DFT results

DFT-PBEsol run on MnFe3Pt2Pd2 (Pmmm), uniaxial strain ∥ [100]: -1.2% finished: calculated band gap = 0.00 eV
HSE06@PBE run on AlIn4GaS6, sheet, on the lattice of AlIn4GaSe6 finished: calculated band gap = 1.76 eV
DFT (LDA) run on CuSn3O4 (P4mm) finished: calculated band gap = 0.00 eV
DFT-PBE run on Ru3Pt2 (P-3m1), lattice parameters set to Ru3Ni2 values finished: calculated band gap = 0.00 eV